First-principles data

[DFT (PBEsol)] Ag₃LiCl₄ (space group I4̄2m, no. 121), (100) face, 14.5 Å film: calculated lowest direct band-gap energy E_dir = 1.896 eV